Relaxed structures from a DFT study of interstitial O near the interface of orthorhombic Hf0.5Zr0.5O2(100) on amorphous SiO2

They can include metastable forms and reference structures, such as a clean host or a free molecule. Learned potentials proposed many of the starting structures, and made any amorphous part.

A periodic cell (Hf25O175Si37Zr25, charge -1, net moment 1 μB), relaxed in r2SCAN:
262
Lattice="11.3069 0 0 0.0483 11.343 0 0 0 25.8547" pbc="T T T"
O 6.521 1.209 0.033
O 2.941 5.962 0.073
O 9.731 7.982 0.126
O 11.253 10.117 0.098
O 4.973 7.63 0.212
O 9.392 2.245 0.283
O 5.085 4.194 0.275
O 0.449 6.821 0.286
O 7.271 8.807 0.286
O 2.463 10.909 0.372
Zr 2.353 1.773 0.978
Zr 9.166 4.218 0.969
Hf 1.167 5.028 0.992
Hf 3.625 9.311 1.052
Zr 6.913 10.804 1.07
Hf 10.211 0.432 1.311
Hf 5.939 2.784 1.313
Zr 4.662 5.836 1.289
Zr 11.341 8.523 1.341
Hf 8.23 7.415 1.464
O 4.228 1.659 1.775
O 10.954 3.845 1.894
O 6.601 6.177 1.854
O 1.954 8.473 1.893
O 8.688 10.492 2.035
O 5.416 10.066 2.348
O 0.876 1.05 2.429
O 7.652 3.362 2.44
O 2.012 3.342 2.473
O 3.083 5.552 2.551
O 8.889 5.627 2.624
O 4.212 7.861 2.649
O 6.53 1.028 2.662
O 9.911 7.903 2.661
O 10.999 10.224 2.72
O 5.225 4.101 2.95
O 0.685 6.25 2.925
O 9.716 1.586 2.998
O 3.042 10.735 3.007
O 7.503 8.426 3.152
Zr 4.641 0.499 3.557
Zr 0.223 2.784 3.562
Zr 7.049 5.13 3.648
Zr 2.449 7.334 3.625
Zr 9.234 9.65 3.825
Hf 5.661 8.591 3.95
Hf 1.245 10.883 3.939
Hf 7.936 1.816 4.003
Hf 3.403 4.052 3.977
Hf 10.302 6.287 4.05
O 3.51 1.96 4.447
O 10.33 4.217 4.527
O 5.777 6.506 4.491
O 1.238 8.783 4.485
O 8.081 11.12 4.588
O 0.487 1.247 5.019
O 5.065 10.343 5.023
O 7.281 3.552 5.062
O 2.766 5.785 5.084
O 9.587 8.034 5.147
O 1.666 3.524 5.229
O 8.452 5.812 5.244
O 6.159 1.305 5.302
O 3.924 8.082 5.259
O 10.714 10.355 5.302
O 9.177 2.009 5.737
O 4.665 4.226 5.709
O 0.217 6.502 5.734
O 6.959 8.819 5.725
O 2.457 11.059 5.711
Zr 2.314 1.774 6.26
Zr 9.106 4.069 6.292
Zr 4.576 6.33 6.265
Zr 0.088 8.615 6.287
Zr 6.844 10.903 6.291
Hf 10.363 0.62 6.609
Hf 5.848 2.877 6.648
Hf 1.373 5.101 6.648
Hf 8.12 7.417 6.615
Hf 3.656 9.678 6.602
O 6.422 6.213 7.118
O 1.939 8.55 7.135
O 4.136 1.72 7.184
O 10.951 3.968 7.176
O 8.675 10.828 7.198
O 0.819 1.125 7.597
O 7.618 3.425 7.727
O 3.141 5.645 7.691
O 9.899 7.952 7.682
O 5.397 10.229 7.676
O 11.04 10.21 7.841
O 1.998 3.377 7.947
O 8.782 5.682 7.859
O 4.283 7.973 7.868
O 6.528 1.152 7.978
O 9.759 1.751 8.428
O 5.232 3.943 8.428
O 0.756 6.252 8.353
O 7.515 8.545 8.363
O 3.06 10.816 8.379
Zr 6.938 5.219 8.915
Zr 2.505 7.426 8.876
Zr 9.219 9.738 8.897
Zr 4.741 0.639 8.965
Zr 0.175 2.885 8.95
Hf 1.216 10.83 9.145
Hf 10.214 6.428 9.188
Hf 3.419 4.042 9.348
Hf 5.693 8.709 9.295
Hf 7.926 1.933 9.352
O 5.687 6.608 9.695
O 1.21 8.768 9.656
O 10.304 4.359 9.828
O 3.524 1.97 9.997
O 8.281 11.284 9.989
O 0.627 1.213 10.12
O 2.728 5.827 10.269
O 9.605 8.162 10.261
O 5.149 10.467 10.273
O 7.294 3.708 10.426
O 8.405 5.988 10.411
O 10.711 10.389 10.372
O 6.183 1.463 10.645
O 1.594 3.551 10.636
O 3.888 8.212 10.561
O 11.316 6.557 11.028
O 7.012 8.959 10.965
O 4.654 4.299 11.066
O 2.256 10.838 11.135
O 9.161 2.217 11.152
Zr 2.175 1.559 11.521
Zr 9.042 4.292 11.498
Zr 4.457 6.411 11.46
Zr 0.141 8.68 11.454
Hf 9.992 0.425 11.672
Zr 6.744 10.97 11.695
Hf 8.241 7.574 11.844
Hf 1.237 5.277 11.859
Hf 5.903 3.053 12.119
O 6.389 6.394 12.169
O 1.833 8.239 12.312
Hf 3.358 9.517 12.317
O 10.866 4.011 12.52
O 0.262 1.497 12.628
O 8.472 11.124 12.613
O 3.004 5.826 12.855
O 9.894 8.205 12.899
O 3.469 0.996 12.978
O 8.782 5.825 13.003
O 10.991 10.352 12.951
O 5.168 10.395 13.113
O 6.083 1.278 13.163
O 7.448 3.823 13.245
O 4.618 7.76 13.203
O 1.898 3.294 13.268
Si 0.283 2.893 13.416
O 4.532 3.43 13.597
Si 6.111 7.26 13.583
O 7.298 8.306 13.551
Si 4.787 0.511 13.8
O 0.79 5.868 13.789
Si 10.339 9.311 14.022
Si 7.812 5.171 14.151
O 2.705 9.878 14.19
Si 2.266 6.141 14.34
Si 3.157 3.521 14.395
O 6.489 6.04 14.631
O 0.297 8.745 14.84
O 11.066 2.734 14.886
O 9.202 9.651 15.121
O 2.878 4.897 15.192
O 2.52 7.458 15.22
Si 1.869 8.951 15.197
O 4.733 0.666 15.429
O 2.83 2.353 15.479
O 8.703 4.995 15.485
O 0.361 0.325 15.985
Si 11.068 1.803 16.203
Si 4.066 1.827 16.377
O 9.495 7.39 16.441
O 5.022 3.148 16.522
O 9.504 1.62 16.568
Si 9.197 8.985 16.612
Si 9.4 5.8 16.716
O 1.774 9.579 16.714
O 10.796 5.049 17.064
Si 0.535 10.525 17.157
O 0.53 2.664 17.338
O 7.459 3.074 17.307
O 7.762 9.202 17.386
O 10.433 9.718 17.391
Si 6 3.594 17.727
Si 8.675 2.179 17.832
O 3.644 1.413 17.893
Si 11.05 3.84 18.131
O 6.053 5.182 18.069
O 8.603 5.591 18.089
O 0.774 0.031 18.512
O 8.084 0.915 18.628
O 9.694 3.114 18.69
Si 7.279 5.84 18.941
Si 7.048 8.958 18.853
O 5.518 2.796 19.047
O 7.247 7.411 19.211
O 5.441 9.137 19.159
Si 4.22 1.883 19.361
O 0.598 4.36 19.37
O 1.278 6.923 19.688
O 7.802 9.95 19.88
Si 8.421 0.073 19.964
O 0.538 9.385 20.021
Si 0.289 10.966 19.987
O 10.044 11.276 20.136
O 4.696 0.581 20.163
O 3.251 2.689 20.397
O 7.389 5.096 20.355
Si 1.1 5.473 20.396
O 3.079 8.765 20.4
Si 1.542 8.269 20.558
Si 4.688 8.846 20.594
O 2.542 5.101 20.978
O 0.978 0.414 21.165
O 7.868 0.908 21.195
O 4.995 4.436 21.205
O 5.226 7.495 21.31
Si 3.506 3.923 21.46
Si 6.521 4.654 21.64
Si 4.673 0.199 21.747
O 0.103 5.617 21.666
O 5.063 9.973 21.699
O 1.059 8.011 22.085
O 7.151 3.287 22.158
O 3.238 0.429 22.387
Si 7.204 1.708 22.403
Si 1.664 0.628 22.602
O 5.72 1.089 22.59
O 6.513 5.796 22.785
Si 0.44 6.7 22.839
Si 5.491 7.053 22.855
O 3.323 3.655 23.053
O 1.345 2.11 23.178
O 4.103 6.71 23.582
O 8.141 1.531 23.68
O 10.414 6.876 23.722
O 6.221 8.214 23.734
O 1.221 10.871 23.694
O 1.634 6.25 23.808
Si 2.458 2.829 24.164
Si 2.86 6.956 24.625
O 3.253 1.701 24.976
O 2.729 8.476 25.15
Si 5.921 8.648 25.246
Si 8.071 1.58 25.277
Si 10.23 6.497 25.305
Si 1.121 11.02 25.292
O 1.836 3.553 25.536
O 10.728 4.873 25.546
O 5.247 10.088 25.565
O 8.632 0.081 25.734
O 7.576 3.298 25.676
O 0.485 1.123 25.781
O 8.643 5.942 25.809

A periodic cell (Hf25O175Si37Zr25, net moment 2 μB), relaxed in r2SCAN:
262
Lattice="11.3069 0 0 0.0483 11.343 0 0 0 25.8547" pbc="T T T"
O 6.492 1.164 0.125
O 2.927 5.961 0.099
O 9.703 7.962 0.055
O 11.229 10.204 0.09
O 4.933 7.63 0.203
O 5.112 4.201 0.285
O 0.4 6.785 0.305
O 7.231 8.78 0.303
O 9.257 2.026 0.381
O 2.456 10.923 0.355
Zr 2.395 1.806 0.964
Zr 9.168 4.146 0.976
Hf 1.158 5.003 0.997
Hf 3.577 9.294 1.035
Zr 6.822 10.743 1.144
Zr 11.315 8.558 1.247
Zr 4.661 5.854 1.3
Hf 10.437 0.568 1.438
Hf 5.933 2.788 1.357
Hf 8.233 7.391 1.429
O 4.227 1.673 1.799
O 8.748 10.765 1.837
O 10.951 3.742 1.861
O 6.595 6.217 1.881
O 1.902 8.464 1.888
O 5.331 10.072 2.345
O 0.903 1.063 2.446
O 7.665 3.346 2.446
O 2.018 3.366 2.478
O 3.111 5.562 2.575
O 8.898 5.611 2.606
O 4.187 7.871 2.643
O 9.909 7.926 2.601
O 6.49 1.024 2.717
O 11.007 10.234 2.711
O 0.685 6.184 2.934
O 5.24 4.107 2.959
O 7.507 8.616 3.03
O 3.015 10.748 3.016
O 9.781 1.637 3.099
Zr 4.609 0.513 3.599
Zr 0.246 2.84 3.635
Zr 2.435 7.335 3.626
Zr 7.057 5.129 3.663
Zr 9.25 9.68 3.767
Hf 5.659 8.598 3.944
Hf 7.943 1.816 4.019
Hf 3.413 4.074 3.999
Hf 10.303 6.309 4.04
Hf 1.257 10.876 3.984
O 3.512 1.989 4.465
O 10.339 4.248 4.528
O 5.812 6.539 4.479
O 1.24 8.793 4.491
O 8.094 11.114 4.545
O 0.51 1.268 5.032
O 5.071 10.343 5.014
O 7.289 3.559 5.062
O 2.763 5.805 5.095
O 9.573 8.085 5.094
O 1.675 3.549 5.243
O 8.464 5.831 5.233
O 6.179 1.303 5.328
O 3.933 8.091 5.251
O 10.715 10.377 5.292
O 4.684 4.252 5.705
O 0.2 6.526 5.727
O 6.96 8.82 5.686
O 2.476 11.077 5.715
O 9.174 2.022 5.755
Zr 2.315 1.798 6.291
Zr 9.105 4.085 6.311
Zr 4.578 6.349 6.277
Zr 0.079 8.633 6.293
Zr 6.851 10.899 6.296
Hf 10.364 0.635 6.621
Hf 8.117 7.433 6.609
Hf 3.658 9.682 6.612
Hf 5.854 2.886 6.663
Hf 1.368 5.13 6.663
O 6.428 6.23 7.112
O 1.935 8.563 7.13
O 4.141 1.738 7.19
O 10.952 3.982 7.172
O 8.68 10.837 7.181
O 0.826 1.134 7.605
O 7.621 3.438 7.727
O 3.144 5.662 7.69
O 9.894 7.96 7.659
O 5.403 10.241 7.665
O 11.038 10.223 7.842
O 1.997 3.395 7.947
O 8.78 5.695 7.853
O 4.284 7.985 7.863
O 6.531 1.164 7.986
O 0.755 6.27 8.349
O 7.512 8.566 8.338
O 9.763 1.759 8.429
O 5.234 3.958 8.426
O 3.064 10.823 8.378
Zr 6.939 5.229 8.925
Zr 2.509 7.441 8.887
Zr 9.217 9.749 8.902
Zr 4.748 0.649 8.976
Zr 0.178 2.895 8.964
Hf 10.212 6.435 9.191
Hf 1.221 10.837 9.155
Hf 5.698 8.716 9.3
Hf 7.931 1.94 9.362
Hf 3.422 4.05 9.359
O 5.69 6.62 9.689
O 1.208 8.777 9.652
O 10.303 4.369 9.825
O 3.527 1.98 9.997
O 8.281 11.29 9.979
O 0.628 1.223 10.123
O 9.606 8.17 10.247
O 2.727 5.837 10.267
O 5.154 10.474 10.27
O 7.297 3.716 10.424
O 8.407 5.995 10.41
O 10.712 10.396 10.375
O 6.186 1.469 10.648
O 1.597 3.56 10.636
O 3.89 8.22 10.552
O 7.022 8.966 10.95
O 11.312 6.563 11.026
O 4.658 4.31 11.063
O 2.256 10.846 11.133
O 9.165 2.223 11.154
Zr 2.178 1.566 11.528
Zr 9.041 4.299 11.506
Zr 4.454 6.421 11.464
Zr 0.142 8.685 11.459
Hf 10.002 0.432 11.681
Zr 6.746 10.975 11.701
Hf 8.243 7.58 11.847
Hf 1.235 5.286 11.866
Hf 5.903 3.059 12.128
O 6.388 6.405 12.165
O 1.838 8.241 12.301
Hf 3.358 9.526 12.328
O 10.867 4.014 12.52
O 0.27 1.501 12.628
O 8.475 11.128 12.608
O 3.007 5.83 12.855
O 9.895 8.211 12.894
O 3.475 0.996 12.976
O 8.781 5.833 13.005
O 10.992 10.355 12.956
O 5.174 10.399 13.112
O 6.087 1.284 13.164
O 7.449 3.832 13.242
O 4.617 7.772 13.197
O 1.899 3.3 13.268
Si 0.284 2.897 13.42
O 7.296 8.32 13.54
O 4.532 3.436 13.594
Si 6.111 7.272 13.581
Si 4.794 0.515 13.804
O 0.793 5.874 13.79
Si 10.341 9.309 14.028
Si 7.812 5.178 14.156
O 2.701 9.881 14.19
Si 2.27 6.143 14.344
Si 3.158 3.525 14.397
O 6.491 6.053 14.628
O 0.303 8.737 14.834
O 11.059 2.724 14.884
O 9.203 9.639 15.128
O 2.881 4.9 15.193
O 2.531 7.462 15.217
Si 1.871 8.949 15.2
O 4.738 0.67 15.43
O 2.834 2.353 15.474
O 8.698 4.99 15.487
O 0.355 0.308 15.982
Si 11.065 1.787 16.199
Si 4.066 1.83 16.378
O 9.501 7.376 16.441
O 5.023 3.149 16.534
O 9.502 1.608 16.567
Si 9.199 8.969 16.619
Si 9.404 5.788 16.722
O 1.776 9.571 16.716
O 10.799 5.032 17.058
Si 0.533 10.513 17.158
O 0.537 2.645 17.328
O 7.466 3.069 17.313
O 7.764 9.178 17.395
O 10.435 9.701 17.397
Si 6.007 3.58 17.744
Si 8.681 2.171 17.835
O 3.63 1.41 17.887
Si 11.063 3.823 18.123
O 6.061 5.162 18.112
O 8.61 5.579 18.096
O 0.774 0.013 18.514
O 8.085 0.91 18.632
O 9.708 3.101 18.691
Si 7.05 8.936 18.861
Si 7.298 5.823 18.966
O 5.527 2.756 19.051
O 7.264 7.395 19.239
O 5.44 9.104 19.161
O 0.631 4.342 19.349
Si 4.214 1.862 19.354
O 1.264 6.918 19.69
O 7.79 9.945 19.884
Si 8.419 0.061 19.961
Si 0.287 10.967 19.991
O 4.662 0.542 20.145
O 0.544 9.392 20.076
O 10.039 11.262 20.138
O 3.261 2.676 20.402
O 7.428 5.083 20.385
Si 1.123 5.456 20.377
O 3.077 8.743 20.414
Si 1.54 8.252 20.575
Si 4.687 8.82 20.594
O 2.578 5.107 20.952
O 0.966 0.459 21.149
O 7.874 0.899 21.2
O 5.029 4.409 21.19
O 5.219 7.468 21.316
Si 3.531 3.923 21.442
Si 4.656 0.172 21.727
Si 6.544 4.64 21.656
O 0.132 5.559 21.658
O 5.065 9.951 21.698
O 1.066 7.961 22.103
O 7.173 3.276 22.203
O 3.228 0.397 22.389
Si 7.182 1.689 22.389
Si 1.661 0.65 22.579
O 5.693 1.089 22.559
O 6.499 5.776 22.809
Si 0.444 6.641 22.832
Si 5.478 7.034 22.859
O 3.355 3.672 23.042
O 1.377 2.128 23.181
O 4.087 6.706 23.594
O 8.08 1.466 23.704
O 10.405 6.794 23.706
O 6.208 8.199 23.735
O 1.19 10.906 23.678
O 1.62 6.2 23.833
Si 2.498 2.846 24.152
Si 2.839 6.933 24.629
O 3.301 1.727 24.977
O 2.668 8.455 25.155
Si 5.897 8.64 25.239
Si 7.98 1.511 25.294
Si 10.214 6.442 25.289
Si 1.121 11.068 25.268
O 1.873 3.564 25.532
O 8.512 11.188 25.453
O 10.719 4.813 25.55
O 5.217 10.076 25.565
O 7.547 3.257 25.675
O 0.529 1.188 25.781
O 8.643 5.886 25.822

A periodic cell (Hf25O175Si37Zr25, charge -2), relaxed in r2SCAN:
262
Lattice="11.3069 0 0 0.0483 11.343 0 0 0 25.8547" pbc="T T T"
O 6.484 1.212 0.034
O 11.255 10.134 0.048
O 2.883 5.993 0.118
O 9.707 7.995 0.102
O 4.945 7.623 0.214
O 9.486 2.206 0.337
O 0.393 6.802 0.294
O 7.252 8.798 0.287
O 4.865 4.139 0.355
O 2.487 10.9 0.386
Zr 9.079 4.16 0.925
Zr 2.37 1.792 0.966
Hf 1.088 4.991 0.953
Zr 6.92 10.823 1.038
Hf 3.626 9.31 1.078
Hf 10.198 0.465 1.238
Hf 5.94 2.805 1.279
Zr 4.628 5.823 1.298
Zr 11.329 8.548 1.301
Hf 8.223 7.403 1.454
O 4.226 1.612 1.772
O 6.587 6.144 1.833
O 10.915 3.843 1.903
O 1.936 8.448 1.884
O 8.704 10.47 2.003
O 0.916 1.062 2.434
O 2.012 3.372 2.443
O 5.427 10.065 2.352
O 7.662 3.355 2.474
O 3.129 5.566 2.624
O 8.875 5.626 2.618
O 9.922 7.894 2.638
O 6.54 1.028 2.655
O 4.202 7.881 2.661
O 11.027 10.211 2.702
O 0.695 6.214 2.941
O 9.731 1.554 3.016
O 5.243 4.069 2.991
O 3.049 10.694 3.018
O 7.506 8.406 3.156
Zr 4.651 0.494 3.533
Zr 0.219 2.783 3.53
Zr 7.045 5.12 3.641
Zr 2.44 7.328 3.62
Zr 9.251 9.653 3.787
Hf 5.663 8.592 3.945
Hf 1.244 10.887 3.923
Hf 7.944 1.811 3.99
Hf 3.409 4.047 3.983
Hf 10.298 6.274 4.026
O 3.497 1.943 4.443
O 10.32 4.206 4.535
O 5.77 6.502 4.495
O 1.235 8.777 4.495
O 8.073 11.099 4.577
O 0.486 1.248 5.023
O 5.065 10.341 5.027
O 7.282 3.549 5.08
O 2.757 5.788 5.116
O 9.586 8.034 5.132
O 1.666 3.523 5.229
O 8.448 5.81 5.246
O 6.158 1.301 5.299
O 3.924 8.081 5.264
O 10.71 10.356 5.289
O 9.167 1.999 5.749
O 4.657 4.22 5.726
O 0.198 6.491 5.741
O 6.946 8.809 5.737
O 2.447 11.051 5.719
Zr 2.31 1.769 6.244
Zr 9.106 4.066 6.28
Zr 4.573 6.331 6.258
Zr 0.086 8.609 6.265
Zr 6.844 10.897 6.275
Hf 10.369 0.616 6.593
Hf 5.855 2.871 6.641
Hf 1.371 5.098 6.643
Hf 8.124 7.412 6.599
Hf 3.655 9.675 6.592
O 6.422 6.209 7.124
O 1.936 8.541 7.138
O 4.134 1.715 7.185
O 10.949 3.959 7.182
O 8.674 10.824 7.196
O 0.817 1.123 7.601
O 7.618 3.423 7.739
O 3.142 5.639 7.706
O 9.895 7.951 7.679
O 5.396 10.229 7.676
O 11.043 10.205 7.831
O 8.783 5.679 7.859
O 4.282 7.971 7.871
O 6.529 1.149 7.978
O 1.997 3.374 7.953
O 9.759 1.744 8.438
O 5.233 3.937 8.437
O 0.754 6.248 8.359
O 7.515 8.542 8.37
O 3.059 10.81 8.384
Zr 0.172 2.881 8.943
Zr 6.936 5.22 8.907
Zr 2.501 7.424 8.868
Zr 9.22 9.736 8.881
Zr 4.736 0.638 8.953
Hf 1.212 10.831 9.134
Hf 10.21 6.429 9.181
Hf 7.923 1.934 9.345
Hf 3.417 4.046 9.339
Hf 5.692 8.709 9.285
O 5.682 6.607 9.699
O 1.208 8.768 9.658
O 10.305 4.359 9.835
O 3.523 1.967 10.001
O 8.28 11.281 9.993
O 0.627 1.21 10.122
O 2.723 5.826 10.275
O 9.604 8.162 10.262
O 5.148 10.466 10.272
O 7.291 3.709 10.433
O 8.402 5.989 10.41
O 10.709 10.387 10.364
O 6.182 1.465 10.643
O 1.592 3.548 10.648
O 3.884 8.212 10.564
O 11.311 6.556 11.033
O 7.005 8.956 10.973
O 4.65 4.299 11.07
O 2.256 10.838 11.135
O 9.156 2.218 11.156
Zr 0.14 8.679 11.447
Zr 2.172 1.56 11.517
Zr 9.041 4.292 11.493
Zr 4.455 6.41 11.456
Hf 9.985 0.424 11.661
Zr 6.746 10.971 11.684
Hf 8.239 7.574 11.839
Hf 1.231 5.272 11.857
Hf 5.902 3.054 12.11
O 6.389 6.39 12.171
O 1.831 8.242 12.315
Hf 3.36 9.517 12.298
O 10.858 4.008 12.533
O 0.254 1.492 12.628
O 8.472 11.12 12.614
O 3 5.819 12.855
O 9.889 8.207 12.901
O 10.992 10.353 12.944
O 3.463 0.999 12.983
O 8.78 5.825 13.002
O 5.166 10.394 13.106
O 6.082 1.279 13.157
O 4.617 7.755 13.204
O 1.882 3.284 13.292
O 7.442 3.821 13.252
Si 0.267 2.883 13.425
O 4.525 3.425 13.597
Si 6.11 7.257 13.581
O 7.299 8.3 13.558
Si 4.787 0.51 13.791
O 0.786 5.865 13.792
Si 10.339 9.315 14.015
Si 7.808 5.172 14.146
O 2.711 9.877 14.181
Si 2.264 6.134 14.337
Si 3.153 3.515 14.399
O 6.485 6.037 14.632
O 0.298 8.749 14.837
O 11.019 2.707 14.887
O 9.21 9.668 15.122
O 2.875 4.894 15.195
O 2.52 7.454 15.214
Si 1.873 8.947 15.181
O 4.746 0.666 15.424
O 2.84 2.352 15.497
O 8.702 5.007 15.483
O 0.366 0.325 15.989
Si 11.053 1.792 16.216
Si 4.089 1.828 16.375
O 9.488 7.406 16.437
O 5.042 3.155 16.508
O 9.504 1.58 16.634
Si 9.204 9.003 16.613
Si 9.402 5.815 16.709
O 1.789 9.572 16.701
O 10.8 5.065 17.05
Si 0.556 10.519 17.153
O 0.523 2.673 17.331
O 7.478 3.097 17.298
O 7.772 9.237 17.393
O 10.45 9.719 17.39
Si 6.016 3.62 17.71
O 3.693 1.405 17.897
Si 8.672 2.199 17.872
O 6.068 5.211 18.043
Si 11.057 3.86 18.122
O 8.615 5.61 18.088
O 0.828 0.013 18.506
O 8.036 0.996 18.724
O 9.702 3.148 18.699
Si 7.286 5.865 18.931
Si 7.056 8.986 18.861
O 5.535 2.837 19.035
O 7.26 7.436 19.2
O 5.448 9.149 19.177
Si 4.263 1.894 19.362
O 0.614 4.383 19.351
O 1.299 6.936 19.694
O 7.812 9.975 19.887
Si 8.435 0.096 20.008
O 0.529 9.383 20.032
Si 0.31 10.967 19.976
O 10.067 11.303 20.06
O 4.785 0.618 20.176
O 7.385 5.131 20.347
O 3.265 2.688 20.378
Si 1.109 5.484 20.395
O 3.079 8.794 20.416
Si 1.547 8.279 20.575
Si 4.691 8.856 20.614
O 2.547 5.097 20.971
O 0.989 0.407 21.161
O 4.996 4.441 21.181
O 7.962 0.847 21.319
O 5.204 7.495 21.328
Si 3.513 3.92 21.45
Si 6.522 4.651 21.624
O 0.107 5.623 21.658
O 5.083 9.986 21.706
Si 4.722 0.219 21.759
O 7.165 3.269 22.07
O 1.058 8.009 22.095
O 3.268 0.463 22.346
Si 7.253 1.719 22.462
Si 1.694 0.634 22.591
O 5.767 1.085 22.624
O 6.494 5.779 22.783
Si 0.432 6.696 22.848
Si 5.468 7.034 22.874
O 3.338 3.651 23.037
O 1.356 2.117 23.145
O 4.084 6.687 23.607
O 10.398 6.867 23.714
O 6.201 8.197 23.742
O 1.283 10.87 23.683
O 8.166 1.657 23.754
O 1.621 6.245 23.818
Si 2.461 2.831 24.148
Si 2.837 6.96 24.653
O 3.254 1.698 24.952
O 2.701 8.488 25.143
Si 10.19 6.487 25.302
Si 5.901 8.639 25.256
Si 1.166 11.017 25.285
Si 8.065 1.72 25.367
O 1.821 3.564 25.494
O 10.686 4.851 25.52
O 5.229 10.079 25.565
O 8.587 0.135 25.74
O 7.479 3.325 25.722
O 0.551 1.121 25.764
O 8.618 5.948 25.794
